DFT-LDA gives a (100) slab of Rh$_{2}$Cu$_{5}$ (space group C2/c) (film thickness 11.4 Å) a calculated energy gap of 0.0 eV. HSE06 hybrid DFT gives the (010) surface of CuCdAlS3 (space group Cm) (5.7 Å film) a calculated energy gap of 2.3 eV. DFT (PBEsol) gives a (010) slab of IrCo$_{5}$Al$_{6}$ (space group Cmmm) (film thickness 18.2 Å) a calculated energy gap of 0.0 eV. vdW-DF-cx predicts that a (001) slab of NaCl-type gallium telluride (film thickness 17.4 Å) has a calculated energy gap of 0.0 eV. When bulk GaTe (layered, C2/m) is measured, the band gap is 1.66 eV (300 K). HSE06 hybrid DFT gives Ca$_{2}$Pd$_{2}$Zn (space group C2/m) a calculated energy gap of 0.0 eV. HSE06 hybrid DFT predicts that LiCaCoH$_{6}$ (space group F-43m) has a calculated energy gap of 4.5 eV. HSE06 hybrid DFT predicts that a (001) slab of BaAgI$_{3}$ (space group C2/m) (film thickness 10.2 Å) has a calculated energy gap of 4.0 eV. HSE06 hybrid DFT gives a (11-20) slab of HgSbAs (space group R3m) (film thickness 3.9 Å) a calculated energy gap of 0.0 eV. HSE06 hybrid DFT gives a (100) slab of CaIrGa$_{3}$ (space group I4mm) (film thickness 6.3 Å) a calculated energy gap of 0.0 eV. HSE06 hybrid DFT gives a (100) slab of FrCuO (space group Cmcm) (film thickness 9.1 Å) a calculated energy gap of 1.5 eV. HSE06 hybrid DFT predicts that a (100) slab of WVO$_{4}$ (space group P-42$_{1}$m) (film thickness 9.4 Å) (remark: doubtful) has a calculated energy gap of 0.8 eV. r2SCAN+SOC predicts that a (010) slab of YSc$_{5}$S$_{6}$ (space group C2/m) (film thickness 16.5 Å) has a calculated energy gap of 0.0 eV. HSE12s gives Zr$_{2}$PdAl (space group P4/mmm) a calculated energy gap of 0.0 eV. DFT (PBEsol) gives Al$_{8}$C$_{2}$S$_{5}$O$_{3}$ (space group P1) a calculated energy gap of 2.6 eV. HSE06 hybrid DFT gives a (110) slab of Zr$_{5}$Ru (space group P4/mmm) (film thickness 6.9 Å) a calculated energy gap of 0.0 eV. HSE06 hybrid DFT predicts that a (100) slab of ScZr$_{2}$Zn$_{5}$ (space group I4/mmm) (film thickness 4.4 Å) has a calculated energy gap of 0.0 eV. HSE12s+SOC gives a (100) thin film of Ta$_{2}$WMn (~9 Å thick ({110} of the parent cubic lattice), outermost Mn replaced by Fe) a calculated energy gap of 0.0 eV. HSE06 hybrid DFT gives CoCu$_{2}$Al (space group C2/m) a calculated energy gap of 0.0 eV. LC-ωPBE predicts that CdHgGeTe4 (space group C2) has a calculated energy gap of 5.9 eV. HISS gives a (110) film of MgScRhPd (about 11 Å thick) a calculated energy gap of 0.0 eV. optB88-vdW gives Hf$_{2}$PtGa$_{2}$ (space group C2/m) a calculated energy gap of 0.0 eV. HSE06 hybrid DFT predicts that a (110) slab of LaScAgGa (space group F-43m) (film thickness 12.6 Å) has a calculated energy gap of 0.0 eV. DFT (PBEsol) gives a (11-20) slab of NiGeO$_{3}$ (space group R-3) (film thickness 4.9 Å) a calculated energy gap of 0.2 eV. HSE06 hybrid DFT gives K2MgZrS4 (space group P2/m) a calculated energy gap of 2.1 eV. HSE06 hybrid DFT predicts that the (110) surface of Sr2Ca2In2N (space group I41/amd) (9.1 Å film) has a calculated energy gap of 0.0 eV. HSEsol gives a (0001) slab of Zn$_{4}$Al$_{3}$ (space group P6$_{3}$/m) (film thickness 4.6 Å) a calculated energy gap of 0.0 eV. HSE06 hybrid DFT predicts that a (10-10) slab of BaCu$_{2}$Si (space group P6$_{3}$/mmc) (film thickness 3.6 Å) has a calculated energy gap of 0.0 eV. DFT-LDA gives Hf2AsP (space group P63/mmc) a calculated energy gap of 0.0 eV. HSE06 hybrid DFT predicts that a (0001) thin film of AcAt$_{3}$ (about 12 Å thick, with chlorine in place of the outermost astatine) has a calculated energy gap of 2.8 eV. HSE06 hybrid DFT predicts that a (100) film of La2ScGe2 (about 8 Å thick (on the ordered crystal's own axes)) has a calculated energy gap of 0.0 eV. vdW-DF3-opt2 gives a (001) slab of ZrPtGa$_{2}$ (space group Pnma) (film thickness 14.8 Å) a calculated energy gap of 0.0 eV. HSE03 predicts that a (100) slab of AgCd$_{2}$AlS$_{4}$ (space group I-42m) (film thickness 14.3 Å) has a calculated energy gap of 2.0 eV.